Task: estimate the PBEsol ΔSCF on r²SCAN+rVV10 geometries result for a surface Ga atom (bonded to H and 3 O; 0.1 Å above the adsorbate-free surface's top heavy atom) beside reacted SiH4 (split into SiH3 (on O) and H (on Ga)) on bare (010) β-Ga₂O₃ (areal coverage of 0.73 per square nanometer) (remark: its lab check passed, but had no case like this; the surface is metastable, as it has a lower form; other products may be lower).
Answer: gallium 2p3/2 core-electron binding energy shift (ΔCEBE) from the same level in the substrate 0.10 eV

Q: What does r²SCAN ΔSCF on r²SCAN+rVV10 geometries give for a surface Ga atom (bonded to 3 N, and to O of the adsorbate; level with the adsorbate-free surface's top heavy atom) beside intact adsorbed W(CO)6 on pristine GaN(101̄0) (areal coverage of 1.01 per square nanometer) (remark: its lab check passed, but had no case like this; at best metastable, as a reacted form is lower)?
A: The gallium 2p3/2 core-electron binding energy shift (ΔCEBE) from the same level in the substrate is 0.43 eV, the initial-state part of BE(Ga 2p3/2) − BE(substrate Ga 2p3/2) is 0.25 eV and the ΔBE_final(Ga 2p3/2) vs. substrate peak is 0.18 eV.

Q: What does PBEsol ΔSCF on r²SCAN+rVV10 geometries give for a surface Ga atom (bonded to 3 O, and to N of the adsorbate; 0.9 Å below the adsorbate-free surface's top heavy atom) beside the adsorbed product of the step O-H* + O-W(NtBu)2(NMe2)* → (O)2W(NtBu)2* + HNMe2 (earlier: W(NtBu)2(NMe2)2 binds at O-H and loses NMe2 as HNMe2) on amorphous InGaZnO₄ with 6.9 OH groups/nm² (areal coverage of 0.86 per square nanometer) (remark: its lab check passed, but had no case like this; one small patch, and a learned potential made the glass; the surface is metastable, as it has a lower form; the product may have lower forms)?
A: The gallium 2p3/2 core-electron binding energy shift (ΔCEBE) from the same level in the substrate is 0.47 eV.

Q: What does PBEsol ΔSCF on r²SCAN+rVV10 geometries give for a Ga atom (in C4H10Ga; bonded to 2 C, and to Ge of the surface) of reacted GaEt3 (split into C4H10Ga (on Ge) and C2H5 (on Si)) on clean Si₀.₅Ge₀.₅(100)-p(2×2) with buckled dimers (areal coverage of 0.82 per square nanometer) (remark: not checked against measurements; one random arrangement of the alloy; other products may be lower)?
A: The core-electron binding-energy shift, Ga 2p3/2, relative to Ga bonded to 3 C in GaEt3 gas is -0.95 eV.

Q: What does r²SCAN ΔSCF on r²SCAN+rVV10 geometries give for a surface Ga atom (bonded to 3 As, and to Cl of the adsorbate; 0.4 Å below the adsorbate-free surface's top heavy atom) beside reacted Si2Cl6 (split into Cl5Si2 (on As) and Cl (on Ga)) on pristine In₀.₅Ga₀.₅As(110) (areal coverage of 0.69 per square nanometer) (remark: its lab check passed, but had no case like this; the alloy is an ordered stand-in; other products may be lower)?
A: The gallium 2p3/2 core-electron binding energy shift (ΔCEBE) from the same level in the substrate is 0.11 eV, the initial-state part of BE(Ga 2p3/2) − BE(substrate Ga 2p3/2) is -0.20 eV and the ΔBE_final(Ga 2p3/2) vs. substrate peak is 0.31 eV.

Task: estimate the PBEsol ΔSCF on r²SCAN+rVV10 geometries result for a Ga atom (in C2H6Ga; bonded to 2 C, and to 2 O of the surface) of the adsorbed product of the step O-H* + GaMe3 → O-GaMe2* + CH4 on hydroxylated (1̄11) surface of monoclinic ZrO₂ (2.3 terminal OH/nm², 2.3 bridging OH/nm², 2.3 H₂O/nm²) (areal coverage of 0.75 per square nanometer) (remark: not checked against measurements; the product may have lower forms).
Answer: chemical shift of the Ga 2p3/2 binding energy referenced to Ga bonded to 3 C in trimethylgallium (TMG) vapor -1.51 eV